{"formula": "Si-I", "case": "substitutional sulfur atom complexed with the nickel interstitial (S_Si–Ni_i), charge +2, C1 symmetry, atom: the defect's S, with 1 Ni and 4 Si as neighbours", "xc": "r²SCAN", "highest single-atom vibrational wavenumber with all other atoms frozen [cm⁻¹]": 324, "Einstein wavenumber along the intermediate principal axis (all other atoms fixed) [cm⁻¹]": 270, "ν̃_E (softest axis, all other atoms fixed) [cm⁻¹]": 114, "ωE (stiffest axis, all other atoms clamped, 64-site cell, 1 k-point) [cm⁻¹]": 329}
{"formula": "one H atom on free-standing monolayer 1H-WS2 with two S vacancies, one in each face and as close as they can be", "xc": "r2SCAN+rVV10", "remark": "r2SCAN+rVV10 missed the one such barrier measured; only between two bound sites, not for getting free; leaving the opening costs more", "Ea for sheet penetration from the landing site [eV]": 0.58}
{"formula": "c-In2O3", "case": "sodium substitutional on indium (NaIn), indium site having 6 oxygen neighbours, mean distance 2.18 Å, excess of spin-up over spin-down worth 1 μB at charge -1 and 0 μB at charge -2", "xc": "DD-r2SCAN", "remark": "one charge is never the lowest (negative U); such values missed their lab check", "relaxation energy in charge state -1, from the equilibrium geometry of charge state -2 [eV]": 1.00, "Huang–Rhys S of the final charge state -1 after a vertical transition at the geometry of charge state -2": 33, "energy of the effective phonon mode at charge -1, 1D configuration coordinate for the -1/-2 transition [meV]": 26, "relaxation energy in charge state -2, from the equilibrium geometry of charge state -1 [eV]": 1.29, "Huang–Rhys S of the final charge state -2 after a vertical transition at the geometry of charge state -1": 37, "energy of the effective phonon mode at charge -2, 1D configuration coordinate for the -1/-2 transition [meV]": 32}
{"formula": "amorphous oxide with a metal composition of In:Ga:Zn = 3:1:1", "case": "In atom (bonded to 4 O at 2.06 to 2.11 Å), sample 8, generated by quenching, no defect introduced", "xc": "r2SCAN with semicore states", "remark": "such values missed their lab check, which had only other elements; a learned potential made the glass", "¹¹⁵In NMR quadrupolar coupling parameter C_Q [MHz]": -118}